{"formula": "NbAu₃", "sg": "P4/mmm, No. 123", "xc": "r2SCAN meta-GGA", "average Bader volume of Nb [Å³]": 14.1, "average Bader volume of Au [Å³]": 18.6}
{"formula": "Hf₃O₃N₂", "sg": "Cmc2₁, No. 36", "xc": "r2SCAN meta-GGA", "average Bader volume of Hf [Å³]": 10.9, "average Bader volume of O [Å³]": 14.8, "average Bader volume of N [Å³]": 17.4}
{"formula": "Mn₂TiF₈", "sg": "C2/m, No. 12", "xc": "r2SCAN+U", "average Bader volume of Mn [Å³]": 10.0, "average Bader volume of Ti [Å³]": 6.4, "average Bader volume of F [Å³]": 13.3}
{"formula": "Ni₂Rh", "sg": "P2₁/m, No. 11", "xc": "r2SCAN meta-GGA", "average Bader volume of Ni [Å³]": 10.7, "average Bader volume of Rh [Å³]": 14.2}
{"formula": "Hf₂ZrS₆", "sg": "C2/m, No. 12", "xc": "r2SCAN+rVV10", "average Bader volume of Hf [Å³]": 12.0, "average Bader volume of Zr [Å³]": 12.2, "average Bader volume of S [Å³]": 28.6}
{"formula": "LaNb₂Ni₉", "sg": "R3̄m, No. 166", "xc": "r2SCAN meta-GGA", "average Bader volume of La [Å³]": 18.3, "average Bader volume of Nb [Å³]": 14.4, "average Bader volume of Ni [Å³]": 12.4}
{"formula": "ternary skutterudite Ge3Ir2S3", "sg": "R-3", "xc": "r2SCAN meta-GGA", "average Bader volume of Ge [Å³]": 15.3, "average Bader volume of Ir [Å³]": 19.2, "average Bader volume of S [Å³]": 19.8}
{"formula": "LiTlBr₄", "sg": "I4̄, No. 82", "xc": "r2SCAN+rVV10", "average Bader volume of Li [Å³]": 3.8, "average Bader volume of Tl [Å³]": 24.4, "average Bader volume of Br [Å³]": 39.9}
{"formula": "Na₂BaCeCl₈", "sg": "P2/m, No. 10", "xc": "r2SCAN+rVV10", "average Bader volume of Na [Å³]": 10.0, "average Bader volume of Ba [Å³]": 25.7, "average Bader volume of Ce [Å³]": 17.9, "average Bader volume of Cl [Å³]": 31.6}
{"formula": "Ti₃Se₄", "sg": "C2/m, No. 12", "xc": "r2SCAN meta-GGA", "average Bader volume of Ti [Å³]": 10.6, "average Bader volume of Se [Å³]": 27.3}
{"formula": "WPd₄Pt₄", "sg": "I4/mmm, No. 139", "xc": "r2SCAN meta-GGA", "average Bader volume of W [Å³]": 12.5, "average Bader volume of Pd [Å³]": 14.5, "average Bader volume of Pt [Å³]": 16.3}
{"formula": "La₂Pd₄Al₃Ge", "sg": "P4̄m2, No. 115", "xc": "r2SCAN meta-GGA", "average Bader volume of La [Å³]": 21.9, "average Bader volume of Pd [Å³]": 26.1, "average Bader volume of Al [Å³]": 9.9, "average Bader volume of Ge [Å³]": 18.6}